Computed values

C2NTi3 (P-3m1) | r²SCAN | energy of formation: -1.29 eV per atom
B4C17Ti14W4 (R-3m) | GGA-PBEsol | energy of formation: -0.71 eV per atom
Er3NiRhSi4 (P-6) | r2SCAN+rVV10 | energy of formation: -0.93 eV per atom
Zr3NbC4 (R-3m) | r²SCAN | energy of formation: -0.92 eV per atom
BaCaKTe4Y (P2/m) | r2SCAN+rVV10 | energy of formation: -1.82 eV per atom
B4Ga3InO12 (R32) | r2SCAN+rVV10 | energy of formation: -2.35 eV per atom
hafnium titanium gold boride Hf2TiAu2B4 (Immm) | r²SCAN | energy of formation: -0.83 eV per atom
Ge15SbTa48 (P1) | r²SCAN | energy of formation: -0.26 eV per atom
tantalum vanadium oxide TaVO5 (C2/c) | r2SCAN+U+rVV10 | energy of formation: -2.72 eV per atom
SrAl2S4 (strontium thioaluminate) (Cccm) | r²SCAN | energy of formation: -0.94 eV per atom
CsP3Si9 (Pmmn) | r2SCAN+rVV10 | energy of formation: -0.19 eV per atom
ordered Hg0.8Cd0.2Te (Ima2) | r2SCAN+rVV10 | energy of formation: -0.16 eV per atom